DFT results

* ThCuAsO [P4/nmm]: HSE06 calculated band gap 0.00 eV
* YCo4Sn2Ge4 [I-42m]: PET-OMat-S (machine-learned potential) (remark: without LO-TO splitting) highest zone-center phonon frequency 308 cm-1
* Ti<sub>6</sub>Ga<sub>2</sub>C [P4/mmm], neutral titanium monovacancy (12-fold site), 36-atom host supercell: r2SCAN density of states within about 0.4 eV of the Fermi level 0.905 states/eV per atom
* (11-20)-oriented CaTaN<sub>2</sub> surface [R-3m], 9.4 Å thin film: MVS density of states within about 0.2 eV of the Fermi level 0.222 states/eV per atom
* NiAgCu<sub>2</sub>In<sub>8</sub> [C222], substitutional cobalt on the copper site (next to 8 In and 2 Ni), 1 out of 6: r2SCAN density of states within about 0.4 eV of the Fermi level 0.403 states/eV per atom
* Mg<sub>7</sub>Sc [Fm-3m], substitutional hafnium on the scandium site, 1 out of 8: HSE06 density of states within about 0.4 eV of the Fermi level 0.602 states/eV per atom
* (0001)-oriented TiAu<sub>3</sub>Zn<sub>3</sub> surface [R-3], 12.0 Å thin film: PBEsol+DMFT calculated band gap 0.00 eV
* Hf<sub>2</sub>Pt<sub>2</sub>S<sub>3</sub>Se<sub>5</sub>, neutral selenium monovacancy (site 3 of 3) in a sheet, 36-atom supercell, elemental reference states: SevenNet-l3i5 (machine-learned potential) formation energy 0.79 eV
* Sc2CrH6 [Fm-3m], (111) surface, 11.2 Å film: HISS electron affinity 1.75 eV
* Zr4TaN4 [I4/m]: r2SCAN formation energy -1.67 eV/atom
* Sc2PAs [R-3m], Se substituting for P, 1 in 13: r2SCAN (remark: doubtful) substitution energy -1.07 eV
* (001)-oriented Ba<sub>4</sub>Sr<sub>2</sub>Ca<sub>3</sub> surface [C2/m], 9.9 Å thin film: r2SCAN mean distance to the nearest neighbour 3.988 Å, distance between the film's outermost nuclei 7.133 Å, shortest distance between two atoms 3.858 Å